DFT results

Task: estimate the r2SCAN meta-GGA result for the Cu interstitial in MgO (in the q = +1 charge state) (remark: rough, as an atom is too loosely held to be harmonic).
Answer: spring constant along the Cu–O axis for each of the 4 nearest O atoms 8.1 eV/Å² and spring constant along the Cu–Mg axis for each of the 4 nearest Mg atoms 9.1 eV/Å²